Simulation summary

Calculations on a Si atom (bonded to 4 O at 1.59 to 1.63 Å; 5.4 Å into the amorphous SiO2 from the interface) in a stack of SiO2 on Si(001) under 1.5% biaxial compression with PBEsol ΔSCF on HSE06 geometries (remark: atoms' shifts narrowly missed their lab check; one small model of the interface; the frozen core made Si's shifts 12% too large in test molecules; includes this model's interface dipole) yield a Si 2p CLS vs. mean BE inside the Si of 4.04 eV, an initial-state Si 2p core-level shift with respect to the average line position in the Si interior of 1.68 eV and a Si 2p binding-energy shift due to final-state effects (reference: average line inside the silicon) of 2.36 eV.
Calculations on a substitutional ruthenium impurity (Ru(Si)) in c-silicon (charge 0, atom: Si with 1 Ru at 2.32 Å and 3 Si at 2.37 Å, 2.3 Å from the defect) with PBEsol ΔSCF on r2SCAN geometries (remark: such values missed their lab check; one k-point can split like atoms by about 0.3 eV; the frozen core may make Si's shifts 10 to 20% too large) yield a change in silicon 2p binding energy from its perfect-crystal value of -0.21 eV.